Computed values

Task: estimate the transition-state theory on ωB97M-V//r2SCAN+rVV10 result for the reaction O-H* + Hf(NMe2)4 → O-Hf(NMe2)3* + HNMe2 (Hf(NMe2)4 = tetrakis(dimethylamido)hafnium) at a full inhibitor layer of pinacolborane (bound by HBpin + H* → BC6H12O2* + H2; 3.3 per nm²) on non-crystalline HfO$_2$ with 6.7 surface OH groups per square nanometer (1.19 nm² cell, gas at 10 Pa) (remark: not checked against measurements; from a constrained structure, not a true saddle; one patch of a glass that a learned potential made; the final products' energy is unknown; with estimated vibrations).
Answer: log10 of the net rate per site in s⁻¹ at 150 °C, ignoring competing reactions -69.5, log10 of the net rate per site in s⁻¹ at 250 °C, ignoring competing reactions -57.2 and log10 of the net rate per site in s⁻¹ at 350 °C, ignoring competing reactions -48.9